{"compound": "trigonal Al2BaHg2Mg", "space_group": "P-3m1", "method": "r²SCAN", "density of states within about 0.2 eV of the Fermi level [states/eV per atom]": 0.414}